DFT results

With harmonic transition-state theory on r²SCAN+rVV10//rev-vdW-DF2, we obtain for the reaction MoCp2Cl2* + H* → MoCpCl2* + CpH* on Mo(110) precovered with 11.4 H per nm² (periodic surface cell of 1.75 square nanometres) (remark: the same calculation in rev-vdW-DF2 missed its lab check on clean surfaces' barriers; an adsorbed state may be short-lived; only an estimate, as no saddle converged; may be too fast, as any rise to the separated fragments isn't counted) a log10 of the forward rate coefficient in s⁻¹ per surface site at 200 °C, for unit coverages of the reactants of 4.7, a log10 of the forward rate coefficient in s⁻¹ per surface site at 300 °C, for unit coverages of the reactants of 6.4 and a log10 of the forward rate coefficient in s⁻¹ per surface site at 400 °C, for unit coverages of the reactants of 7.6. With harmonic transition-state theory on rev-vdW-DF2, we obtain for IrCl3(ads) → IrCl2(ads) + Cl(ads) on Ir(111) at a Si precoverage of 7.8 nm⁻² (periodic surface cell of 1.03 square nanometres) (remark: this method missed its lab check on clean surfaces' barriers; the surface itself rearranges; a pose with a barely broken bond is lower; an adsorbed state may be short-lived; it may split as it lands; may be too fast, as any rise to the separated fragments isn't counted) a log10 k_fwd (s⁻¹) at 200 °C of 11.3, a log10 k_fwd (s⁻¹) at 300 °C of 11.6 and a log10 k_fwd (s⁻¹) at 400 °C of 11.8. Calculations on CF3CO(a) → CCF3(a) + O(a) on the Rh(100) facet with harmonic transition-state theory on RPBE//rev-vdW-DF2 yield a log10 k_fwd (s⁻¹) at 200 °C of 2.5, a log10 k_fwd (s⁻¹) at 300 °C of 4.4, a log10 k_fwd (s⁻¹) at 400 °C of 5.7 and a log10 of the reverse rate constant in s⁻¹ at 300 °C, per site at unit coverages of 2.2. With harmonic transition-state theory on optB88-vdW//rev-vdW-DF2, we obtain for the reaction N2H4* → NH2NH* + H* on Ru(0001) precovered with 3.1 Me-amd per nm² (1.59 nm² cell, Me-amd: N,N'-dimethylacetamidinate) (remark: the same calculation in rev-vdW-DF2 missed its lab check on clean surfaces' barriers) a log10 k_fwd (s⁻¹) at 200 °C of 6.4, a log10 k_fwd (s⁻¹) at 300 °C of 7.6, a log10 k_fwd (s⁻¹) at 400 °C of 8.4 and a log10 of the reverse rate constant in s⁻¹ at 300 °C, per site at unit coverages of 0.3.